| formula | space group | case | method | remark | result |
|---|---|---|---|---|---|
| a-GaZnO (Ga:Zn = 1:5) | - | O atom (bonded to 1 Ga and 2 Zn; 2.96 Å from the defect) at interstitial H (charge -1; as H on metal; nearest metals Zn at 1.7 Å, Zn at 2.0 Å, Zn at 2.4 Å, Zn at 2.5 Å and Zn at 2.9 Å) | r2SCAN | not checked against measurements; a learned potential made the glass; usually not the lowest form at this charge; without the cell's charged background, about 0.2 eV higher per unit of positive charge; with the core hole its sign may differ | initial-state O 1s binding-energy shift (relative to its element's mean in the defect-free film) -0.21 eV; initial-state O 1s binding-energy shift (relative to the same atom without the defect) -0.11 eV |
| IrCl3 adsorbed on Si-terminated IrSi(011) (axes b < a < c) precovered with 12.7 H per nm² | - | 1.57 nm² cell | rev-vdW-DF2 | this method missed its lab check on clean surfaces; it may split as it lands | adsorption energy (negative if bound) -4.10 eV |
| clean rutile GeO2 (110) surface | - | ordered monolayer of the phosphonic acid C10H6F17O3P (R-PO(OH)2 → RPO3H* + H*, R = 1H,1H,2H,2H-perfluorodecyl, H* on a surface anion) | r2SCAN+rVV10 on rev-vdW-DF2 geometries | not checked against measurements; sensitive to the slab's thickness; a small difference, which magnifies errors; at one density or more, a proton has passed between the heads, so the equation gives their average form | reaction energy per added molecule (on going from 2.80 to 3.74 per nm², negative if favourable) -2.3 eV |
| aluminium nitride | - | zinc dopant on an aluminum site paired with a sulfur dopant on a nitrogen site (Zn_Al–S_N), charge 0, atom: S with 3 Al at 2.18 to 2.23 Å and 1 Zn at 2.25 Å, part of the defect | HSE06 ΔSCF on r2SCAN geometries | such values missed their lab check, which had only other elements | core-level S 2p binding-energy shift (relative to S on N's site at charge +1) -0.85 eV |
| Si(100)-(2×1), with one H on each dimer atom | - | etch step (*Si)2(*SiH)Si• + ClF3(g) → (*Si)2(*SiH)SiF + ClF2(g) (the dangling bond taking F from ClF3), 1.18 nm² cell | r2SCAN+rVV10 | a structure isn't fully relaxed; its k-points omit Γ, so the gap may be too wide | highest occupied level of the slab (after the step, with any gaseous product gone, relative to vacuum) -5.44 eV; lowest unoccupied level of the slab (after the step, with any gaseous product gone, relative to vacuum) -3.79 eV |
| hafnium zirconate | Pc, monoclinic | yttrium dopant on a hafnium site paired with a fluorine dopant on an oxygen site (Y_Hf–F_O), polar orthorhombic phase, Hf and Zr in alternate (001) planes, charge -1, spin 1/2, on the O site with 1 Hf and 2 Zr at a mean 2.11 Å, about C1 symmetry, nucleus: Zr with 7 O at 2.07 to 2.21 Å, 3.31 Å from the atom with the most spin | HSE06 | not checked against measurements; this charge is never the stable one | quadrupole coupling eQVzz/h of ⁹¹Zr 12.1 MHz; field-gradient asymmetry η 0.63 |
| aqueous Si-Si bond oxidation by H2O2 with added HF in the SiH(SiH3)F-SiH3 cluster used to model silicon | - | 3 more explicit waters, c(etchant) = 1 mol/L, etchant preassembled, oxidation in multiple steps | r2SCAN-D4/SMD//B3LYP-D4 | this method missed its lab check | Gibbs energy of the intermediate relative to the separated reactants (adduct, 25 °C) 36.1 kJ/mol; Gibbs energy of the second transition state relative to the separated reactants (2 Si-O bonds form, Si-Si breaks and O-O breaks, 25 °C) 46.2 kJ/mol; Gibbs energy of the product complex relative to the separated reactants (25 °C) -506.0 kJ/mol |
| the reaction SiH2(CH3)2* → SiH2CH3* + CH3* on W(110) | - | - | RPBE//rev-vdW-DF2 | it probably has a faster way to split | activation barrier from the adsorbed reactant 0.46 eV; energy of the transition state relative to the gas-phase reactant -0.93 eV |